formula, symmetry, case, method, specific surface energy [J/m2]
Cs₅CuBi₂, R-3m, "(11-20) surface plane, film 16.1 angstroms in thickness", MACE-MPA-0 (machine-learned potential), 0.15
Zr3RhNi2Ga3, P-62m, "(10-10) surface, 12.0 Å film", r2SCAN+rVV10, 2.54